Computed values

Al₂CdSiN₄ in Pmn2₁, #31 | r²SCAN+rVV10 | density ρ 4.70 g cm⁻³ | energy relative to competing phases 24 meV atom⁻¹ | cohesive energy Ec 5.31 eV per atom
FeCoNi2 in I4/mmm | DFT-r2SCAN | density ρ 8.89 g cm⁻³ | energy relative to competing phases 28 meV atom⁻¹ | cohesive energy Ec 4.76 eV per atom | total DOS at the Fermi energy 0.58 per eV per atom
SiAs in R3m, #160 | r²SCAN+rVV10 | density ρ 3.75 g cm⁻³ | energy relative to competing phases 15 meV atom⁻¹ | cohesive energy Ec 4.04 eV per atom [measured: SiAs (C2/m): density 3.76 g/cm³]
Ti₅Si₂P₂ in Cmce, #64 | DFT-PBEsol | density ρ 4.52 g cm⁻³ | energy relative to competing phases -21 meV atom⁻¹ | total DOS at the Fermi energy 0.32 per eV per atom
Rh₂Co₃Fe₃ in P4/mmm, #123 | DFT-r2SCAN | density ρ 9.28 g cm⁻³ | energy relative to competing phases 23 meV atom⁻¹ | cohesive energy Ec 5.03 eV per atom | total DOS at the Fermi energy 0.56 per eV per atom
Ni₂B in Fm-3m, #225 | DFT-r2SCAN | density ρ 7.62 g cm⁻³ | energy relative to competing phases 38 meV atom⁻¹ | cohesive energy Ec 5.42 eV per atom | total DOS at the Fermi energy 0.40 per eV per atom [measured: Ni2B (I4/mcm): density 7.9 g/cm³ (298 K)]
BiLiSe₂ in Fd-3m, #227 | r²SCAN+rVV10 | density ρ 6.50 g cm⁻³ | energy relative to competing phases -20 meV atom⁻¹ | cohesive energy Ec 3.22 eV per atom
In₅CoTb in P4/mmm, #123 | DFT-r2SCAN | density ρ 8.55 g cm⁻³ | energy relative to competing phases 0 meV atom⁻¹ | total DOS at the Fermi energy 0.31 per eV per atom
Pd2S3 in Pmmn | r²SCAN+rVV10 | density ρ 4.95 g cm⁻³ | energy relative to competing phases 121 meV atom⁻¹ | cohesive energy Ec 3.90 eV per atom
Ag2HgCd2 in I4/mmm | r²SCAN+rVV10 | density ρ 11.16 g cm⁻³ | energy relative to competing phases 56 meV atom⁻¹ | cohesive energy Ec 1.95 eV per atom | total DOS at the Fermi energy 0.23 per eV per atom
Cu3Zn2Ga in P4/mmm | DFT-r2SCAN | density ρ 8.54 g cm⁻³ | energy relative to competing phases 40 meV atom⁻¹ | cohesive energy Ec 2.99 eV per atom | total DOS at the Fermi energy 0.22 per eV per atom
MoTi₂C₂N in R-3m, #166 | DFT-r2SCAN | density ρ 6.43 g cm⁻³ | energy relative to competing phases 13 meV atom⁻¹ | cohesive energy Ec 6.89 eV per atom | total DOS at the Fermi energy 0.21 per eV per atom
ZrNiAl-type RuHfP | DFT-PBEsol | density ρ 11.74 g cm⁻³ | energy relative to competing phases 15 meV atom⁻¹ | total DOS at the Fermi energy 0.70 per eV per atom
NiAl3 in Pnma | DFT-r2SCAN | density ρ 4.05 g cm⁻³ | energy relative to competing phases -12 meV atom⁻¹ | cohesive energy Ec 4.27 eV per atom | total DOS at the Fermi energy 0.26 per eV per atom [measured: density 3.95 g/cm³ (ε)]
SiBCP in R3m, #160 | r²SCAN+rVV10 | density ρ 3.03 g cm⁻³ | energy relative to competing phases 118 meV atom⁻¹ | cohesive energy Ec 5.89 eV per atom
ordered SnTe₀.₅Se₀.₅ in P2₁/c, #14 | r²SCAN+rVV10 | density ρ 6.20 g cm⁻³ | energy relative to competing phases 15 meV atom⁻¹ | cohesive energy Ec 3.40 eV per atom
MoSe₂ in P-6m2, #187 | r²SCAN+rVV10 | density ρ 6.23 g cm⁻³ | energy relative to competing phases 26 meV atom⁻¹ | cohesive energy Ec 4.53 eV per atom [measured: MoSe2 (P63/mmc): density 6.9 g/cm³, cohesive energy 4.55 eV per atom (heats of formation)]
Bi₂SnCuCo₃Zr₃ in Imm2, #44 | r²SCAN+rVV10 | density ρ 9.73 g cm⁻³ | energy relative to competing phases 89 meV atom⁻¹ | cohesive energy Ec 4.89 eV per atom
Fe3CoSi4 in P3 | DFT-r2SCAN | density ρ 6.51 g cm⁻³ | energy relative to competing phases -2 meV atom⁻¹ | cohesive energy Ec 5.01 eV per atom | total DOS at the Fermi energy 0.20 per eV per atom
AlGaBaLiNaO₂N₂ in P2/m, #10 | DFT-r2SCAN | density ρ 4.67 g cm⁻³ | energy relative to competing phases 39 meV atom⁻¹ | cohesive energy Ec 4.59 eV per atom
Cs2CuVO5 in P21/m | r²SCAN+U | density ρ 4.20 g cm⁻³ | energy relative to competing phases 74 meV atom⁻¹
Ga₂Ru₂LaB in P4/mmm, #123 | DFT-r2SCAN | density ρ 8.23 g cm⁻³ | cohesive energy Ec 5.41 eV per atom | total DOS at the Fermi energy 0.237 per eV per atom
Ti4NbN5 in C2/m | DFT-r2SCAN | density ρ 6.04 g cm⁻³ | energy relative to competing phases 42 meV atom⁻¹ | cohesive energy Ec 6.69 eV per atom | total DOS at the Fermi energy 0.41 per eV per atom
Ba4Sr4PbFe4Hf2O16Br6 in Pmna | r²SCAN+U | density ρ 5.86 g cm⁻³ | energy relative to competing phases 45 meV atom⁻¹